NaAlP2Se6, neutral Al-on-Na antisite in a sheet, 40-atom cell | r²SCAN | distance between the outermost atomic planes 3.469 Å | average outward movement of the atoms coordinating the defect site -0.347 Å | max. displacement of host atoms 0.352 Å
Zr4Mo4CN7 in Pm, N_{i} (q = 0) defect, 32-atom supercell, referenced to the pure elements | PET-OMAD-S (machine-learned potential) | defect formation energy 0.46 eV
CrFe8Ge3 in C2, short dopant–dopant distance | r²SCAN (remark: doubtful: it includes the strain energy of another functional's geometry) | energy change ΔE on forming the pair from isolated defects -0.079 eV
Ga4N2PAs in Cm | r²SCAN | atomic volume 16.1 Å3/atom
SrPdP in I41md, (100) surface, 6.3 Å film | r²SCAN+SOC | E_vac − E_F 3.57 eV
Au2ZnAt4 in I-42m, (101) surface, film thickness 5.7 Å | PET-MAD-S 1.6 (machine-learned potential) | γ_surf -0.04 J m-2
Pd3AgCu2 in P4/mmm, neutral Cu vacancy, 24-atom cell, from the pure elements | r²SCAN | defect formation energy 1.42 eV
Co2Ni2GeSi3 in Fmm2, (110) surface, film thickness 8.8 Å | HSE (remark: doubtful) | degree of spin polarisation around E_F 15.04 %
Ba2PdAg3Sb4 in P-4m2, neutral H interstitial, 30-atom cell | HISS (remark: doubtful) | near-Fermi-level density of states (DOS, window half-width ≈ 0.4 eV) 0.297 states/eV per atom
MgTi4InC2 in P-6m2, Pb substituting for Mg, 1 in 4 | LAK (remark: doubtful: it includes the strain energy of another functional's geometry) | ΔE_sub -0.91 eV
VW2Cr3 in P4/mmm, (110) surface, film thickness 6.3 Å | HSE (remark: doubtful: it includes the strain energy of another functional's geometry) | γ_surf 3.82 J m-2
CaAg2S2 in P-3m1, (10-11) surface, film thickness 9.5 Å | GGA-PBEsol | ionization potential 4.70 eV
Ca2AgGa3Al4 in C222, Ge_{Ga} defect (4-fold site), 1/9 substitution | PET-OMAD-S (machine-learned potential) | ΔE_sub 0.18 eV
ordered Mg2.5Zn0.5In in C2/m, Pb_{In} defect, 1/8 substitution | r²SCAN | near-Fermi-level density of states (DOS, window half-width ≈ 0.4 eV) 0.358 states/eV per atom
SrCuSF in P4/nmm, Bi substituting for S, 1 in 8 | GGA-PBEsol | ΔE_sub 3.09 eV
MgZrN2 in Pnma, (001) surface, 11.1 Å film | PET-OMat-S (machine-learned potential) | γ_surf 1.38 J m-2
Nb4Rh5As5 in I-4, S substituting for As (8-fold site), 1 in 15 | rev-vdW-DF2 | calculated maximum bandgap in the neighbourhood of the Fermi energy 0.783 eV | calculated occupied-unoccupied gap 0.000 eV
In2GaAs3 in C2221 | MACE-MPA-0 (machine-learned potential) | atomic volume 27.7 Å3/atom
Ca3Cu2O4Br2 in I4/mmm, Cl_{Br} defect, Cl doping level: 10% | TM | near-Fermi-level density of states (DOS, window half-width ≈ 0.4 eV) 0.143 states/eV per atom
Zr4PtSi in P4/mcc, Pt_{Zr} (q = 0) defect, 24-atom supercell, referenced to the pure elements | r²SCAN | defect formation energy -0.34 eV
TiMn2S6, neutral Mn vacancy in a sheet, 27-atom cell | r²SCAN | net spin magnetisation per cell 15 μ_B | maximum local spin moment 3.284 μ_B
Mg5Zn2O7 in Immm, Ca_{Mg} defect (site 1 of 3), Ca doping level: 20% | HSE | length of lattice vector a 3.031 Å | b-axis lattice constant 4.365 Å | c 21.33 Å | average distance from the dopant site to its 6 nearest neighbors 2.255 Å | per-atom volume change ΔV/V_0 7.022 %
Pb6S5Te in C2/m, (010) surface, film thickness 12.8 Å | HSE | ionization potential 4.83 eV
Zr4CoNi3Si4 in Pm | r²SCAN | mass per unit volume 6.662 g/cm3 | ⟨d_NN⟩ 2.463 Å | length of lattice vector a 6.470 Å | b-axis lattice constant 3.800 Å | c 7.220 Å | interaxial angle β in the conventional cell 90.10 °
CaLa5Au6 in C2/m, V_{Au} (q = 0) defect (next to 6 Au, 2 Ca and 6 La), 24-atom supercell, referenced to the pure elements | r²SCAN | defect formation energy 1.81 eV
Ti2WCo in Cmmm | vdW-DF2 | near-Fermi-level density of states (DOS, window half-width ≈ 0.4 eV) 0.979 states/eV per atom | degree of spin polarisation around E_F 0.49 % | polycrystalline shear modulus in the Voigt-Reuss-Hill approximation 55.16 GPa | aggregate Young's modulus Y (VRH) 148.1 GPa | maximum local spin moment 0.491 μ_B | Poisson's ratio from the Hill-averaged bulk and shear moduli 0.343
Pt3TeS5 in Cm | vdW-DF-C09 | near-Fermi-level density of states (DOS, window half-width ≈ 0.4 eV) 0.181 states/eV per atom
As2Te2S in C2/m | vdW-DF-C09 (remark: doubtful: the gap is so narrow that the bands may be crossed or inverted) | calculated band gap E_g 0.12 eV
RbK2OCl in P4/mbm | GGA-PBEsol | formation energy -1.41 eV atom⁻¹
Pt2PdGe4 in R-3m, (11-20) surface, film thickness 7.9 Å | r²SCAN+SOC | E_vac − E_F 4.77 eV
InGaS3 in Cc | r²SCAN | formation energy -0.77 eV atom⁻¹
Pd2AgSn4 in R-3m, (10-11) surface, 7.5 Å film | MACE-MPA-0 (machine-learned potential) | γ_surf 0.56 J m-2